DFT results

the reaction CF4* → CF3* + F* on W(110) by optB88-vdW//rev-vdW-DF2 (remark: not checked against measurements) => reaction energy (each species adsorbed separately) -1.77 eV
decomposition of chemisorbed or physisorbed Hf(NH2)F4 to surface-bound Hf(NH2)F3 and F on Hf/N-terminated HfN(100) by r2SCAN+rVV10//rev-vdW-DF2 (remark: this method puts whole depositions too far uphill) => reaction energy (each species adsorbed separately) 0.55 eV